{"formula": "Hf3ZrO8", "sg": "Amm2", "case": "+1.6% biaxial strain in the (001) plane", "xc": "DFT-PBE", "mean atomic volume [A^3/atom]": 12}